Computed values

Task: estimate the r²SCAN result for an In atom (bonded to 6 O; 3.46 Å from the defect) at interstitial H (charge +1; as a hydroxyl; nearest metals Zn at 2.5 Å, Zn at 2.5 Å, Zn at 2.5 Å, Ga at 3.2 Å and Ga at 3.2 Å) in amorphous In-Ga-Zn oxide (In:Ga:Zn = 1:2:1) (remark: not checked against measurements; a learned potential made the glass; without the cell's charged background, about 0.2 eV higher per unit of positive charge; with the core hole its sign may differ).
Answer: In 1s binding energy shift without final-state effects, relative to the In average in the defect-free film -0.08 eV and change in the atom's initial-state In 1s binding energy on introducing the defect 0.05 eV

Task: estimate the r²SCAN result for ZrB2 (zirconium diboride) in No. 191 (AlB2 prototype, fully relaxed shear in the (0001)[2-1-10] slip system) (remark: past the first instability in r2SCAN).
Answer: shear-induced dilatation at 24.5% shear strain 6.0 %, shear-induced dilatation at 28% shear strain 7.3 %, shear-induced dilatation at 31.5% shear strain 8.8 % and shear-induced dilatation at 35% shear strain 10.2 %

Task: estimate the ωB97M-V//PBE0-D3(BJ) result for the gas-phase reaction Y(SiMe3)3 → Y(SiMe3)2 + SiMe3 (remark: not checked against measurements).
Answer: bond-breaking enthalpy at 298 K 228.4 kJ mol⁻¹, Gibbs free energy of reaction at 298 K and 1 bar 174 kJ mol⁻¹, Gibbs free energy of reaction at 500 K and 1 bar 134 kJ mol⁻¹ and Gibbs free energy of reaction at 700 K and 1 bar 94 kJ mol⁻¹

Task: estimate the HSE06 on r2SCAN geometries result for a Ga atom (neighbours O at 1.84, 1.87 and 1.88 Å; H at 1.56 Å; nearest metal Zn at 2.94 Å; 1.56 Å from the defect) at interstitial H (charge -1; as H on metal; nearest metals Ga at 1.6 Å, Ga at 2.4 Å, In at 2.4 Å, Zn at 2.5 Å and Zn at 3.2 Å) in amorphous In-Ga-Zn oxide (In:Ga:Zn = 1:1:2) (remark: such values missed their lab check; a learned potential made the glass; usually not the lowest form at this charge).
Answer: C_Q(⁷¹Ga) -20.0 MHz and electric-field-gradient (EFG) asymmetry η 0.52

Task: estimate the GGA-PBEsol result for the band of the Si-H stretch of SiH bonded to Ge and two Si (one mode per cell) at the reacting site before the step SiH2Cl2(g) → SiHCl2* + H* (at two bonded surface atoms (bare Ge and bare Ge)) on otherwise hydrogen-terminated Si(110) surface (slab model with a cell area of 1.3 nm²) (remark: not checked against measurements; rough, from few k-points).
Answer: in-plane infrared intensity I_x + I_y per cell 75 km/mol

Task: estimate the HSE06 on r2SCAN geometries result for a Zn atom (bonded to 4 O at 1.96 to 2.01 Å) in amorphous InZnO_x (In/Zn = 5/1) (melt-quench model no. 1, without defects) (remark: such values missed their lab check; a learned potential made the glass).
Answer: zinc-67 quadrupolar coupling C_Q -14.9 MHz

Q: What does rev-vdW-DF2//r2SCAN+rVV10 give for acetylacetone (enol) adsorbed on amorphous SiO2 with 2.1 OSiMe3 and 2.1 OH per nm² (coverage 0.69 per nm², reacted: C6H11O2 (with CH3 from the surface, on Si)) (remark: not checked against measurements; one small patch, and a learned potential made the glass; the surface is metastable, as it has a lower form; other products may be lower)?
A: The ΔE_ads, reactive, from the gas phase (exothermic < 0) is -0.94 eV.

Task: estimate the r2SCAN-D4/SMD//B3LYP-D4 result for the cleavage of the Si–O bond by aqueous H2PO4⁻ in the Si(OH)F2-OSiH3 cluster model of SiO2 (explicit solvation by 3 further H2O, 1 mol dm⁻³ etchant, by an associative mechanism) (remark: this method missed its lab check).
Answer: Gibbs free energy of activation ΔG‡ at 25 °C for the greatest climb from the reactants or any previously reached minimum 31.1 kJ mol⁻¹ and per-bond log10 TST rate (rate in s⁻¹) for 1 M etchant at T = 25 °C 7.3

Task: estimate the PBEsol (partly with r2SCAN force constants) + T-matrix and Boltzmann transport result for N at an interstitial site (N_i) in 4H-silicon carbide (4H polytype, neutral, 1 unpaired electron, 1e20 defects/cm³) (remark: the same calculation in r2SCAN missed its lab check; leaves out scattering by the defect's spin or reorientation; from a small supercell, whose images affect the defect strongly).
Answer: mean phonon-defect scattering rate at 2 THz (force-constant perturbation only) 0.41 ns⁻¹, mean phonon-defect scattering rate at 3 THz (force-constant perturbation only) 2.9 ns⁻¹, mean phonon-defect scattering rate at 4 THz (force-constant perturbation only) 16 ns⁻¹, mean phonon-defect scattering rate at 6 THz (force-constant perturbation only) 110 ns⁻¹, mean phonon-defect scattering rate at 8 THz (force-constant perturbation only) 99 ns⁻¹ and mean phonon-defect scattering rate at 12 THz (force-constant perturbation only) 61 ns⁻¹

Q: What does rev-vdW-DF2 give for the surface step Ru(CH3)Cl3* + H* ⟶ RuCl3* + CH4* on RuAl(100) terminated by Al (remark: this method missed its lab check)?
A: The transition-state energy relative to the separately adsorbed reactants is 0.71 eV.

Q: What does r2SCAN+rVV10 give for the reaction Hf(NMe2)4 → Hf(NMe2)3* + NMe2* (Hf(NMe2)4 = tetrakis(dimethylamido)hafnium) at a full inhibitor layer of trimethoxy(phenyl)silane (bound by SiPh(OMe)3 → SiC9H13O3* + ½ H2; 1.3 per nm²) on W (110), bare (1.48 nm² periodic slab model) (remark: not checked against measurements)?
A: The transition-state energy referenced to the reactants at infinite separation is 0.03 eV, the ΔE‡ (from the adsorbed state) is 1.13 eV, the increase in TS energy caused by the inhibitor, relative to the uninhibited surface, each at its best site is 3.62 eV and the E(adsorbed products) − E(separated reactants) is -1.25 eV.

Q: What does B2GP-PLYP-D3(BJ)//ωB97X-D3(BJ) give for the gas-phase dissociative electron attachment e⁻ + Si(NH2)(OMe) → Si(OMe)⁻ + NH2 (remark: not checked against measurements)?
A: The thermochemical threshold at 0 K is 4.01 eV.